Formula	Space group	Case	Functional	Result
Fe2MnGa(112)	I4/mmm, tetragonal	Fe2MnGa termination above Fe2MnGa	r2SCAN	Mn magnetic moment (topmost sites, within atomic spheres) 3.79 μB; Fe magnetic moment (topmost sites, within atomic spheres) 2.79 μB
MnTiS4(001)	P2/m, monoclinic	2 S termination above MnTi, from the bulk band edges	HSE06	ionization energy 6.09 eV